DFT results

| compound | space group | method | remark | highest Γ-point phonon frequency [cm-1] |
|---|---|---|---|---|
| TlPbGaF₆ | P3, #143 | r²SCAN | without LO-TO splitting | 524 |